Compound; Space group; Functional; Shear elastic modulus [GPa]; Modulus of elasticity in tension [GPa]
ordered Hg0.5Cd0.5O; P21/c; r2SCAN+rVV10; 28; 73
V3LaSb4; Cm; r2SCAN meta-GGA; 51; 122
FeVB2O6; R32; r2SCAN+U; 101; 258
AlMnCa2Si2; P-3m1; r2SCAN meta-GGA; 34; 84
RuTi3O8; Immm; r2SCAN meta-GGA; 110; 286
GaFeZn6O9; P63/mmc; r2SCAN+U; 45; 124
HI2O5F; P1; r2SCAN+rVV10; 13; 32
Mn11V3Nb4; P4/mmm; r2SCAN meta-GGA; 65; 162
PrH3; C2/m; DFT (PBEsol); 35; 92
W2Fe2Cu3O12; Pn-3; r2SCAN+U; 105; 270
C7HN; Pnma; r2SCAN meta-GGA; 30; 76
Ru3U2NiMg3SbO20; Cmm2; r2SCAN meta-GGA; 82; 212
arsenic tritelluride; P63cm; r2SCAN+rVV10; 12; 28
MnFeF5; P21/c; r2SCAN+U; 30; 78
Si2O3S; P21; r2SCAN+rVV10; 33; 71
AuFeCs2Cl6; I4/mmm; r2SCAN+U+rVV10; 11; 30
SnLu3B; Pm-3m; r2SCAN meta-GGA; 66.1; 154
manganese disulfide; P42/nmc; r2SCAN+rVV10; 7; 20
ZrCo2O4; I41/a; r2SCAN meta-GGA; 73; 196
Ni3Sr6O11; Immm; r2SCAN meta-GGA; 61; 157
ordered Cd0.4Zn0.6Se; I-4m2; r2SCAN meta-GGA; 22; 59
Nb2VS4; Pmma; r2SCAN meta-GGA; 78; 188
Sn5Mn9Nb5Ti; I-4; r2SCAN meta-GGA; 47; 125
RuCrO4; C2/m; r2SCAN+U; 106; 276